Simulation summary

gaseous MoCl5(SMe), name: pentachloro(methanethiolato)molybdenum | binary-encounter-Bethe (BEB) theory on Hartree-Fock orbitals with an ωB97M-V threshold (remark: not checked against measurements; its ionization threshold is unsure; spin-contaminated) | electron-impact TICS at 70 eV 24.7 Å² | electron-impact TICS at 100 eV 23.9 Å² | electron-impact TICS at 200 eV 18.8 Å² | electron-impact TICS at 1000 eV 6.55 Å²
gaseous GeOI, name: iodooxogermanium | binary-encounter-Bethe (BEB) theory on G0W0 levels//ωB97X-D3(BJ) (remark: not checked against measurements) | electron-impact TICS at 70 eV 10.1 Å² | electron-impact TICS at 100 eV 9.54 Å² | electron-impact TICS at 200 eV 7.26 Å² | electron-impact TICS at 500 eV 4.13 Å² | electron-impact TICS at 1000 eV 2.47 Å²
gaseous HNiPr2, name: diisopropylamine | binary-encounter-Bethe (BEB) theory on G0W0 levels//ωB97X-D3(BJ) (remark: not checked against measurements) | electron-impact TICS at 70 eV 20.4 Å² | electron-impact TICS at 100 eV 19.8 Å² | electron-impact TICS at 200 eV 15.6 Å² | electron-impact TICS at 500 eV 9.11 Å² | electron-impact TICS at 1000 eV 5.50 Å²
gaseous Zr(OMe)4(PH3), name: tetramethoxo(phosphine)zirconium | binary-encounter-Bethe (BEB) theory on Hartree-Fock orbitals with an ωB97M-V threshold (remark: not checked against measurements) | electron-impact TICS at 70 eV 25.4 Å² | electron-impact TICS at 100 eV 25.3 Å² | electron-impact TICS at 200 eV 20.7 Å² | electron-impact TICS at 500 eV 12.4 Å² | electron-impact TICS at 1000 eV 7.60 Å²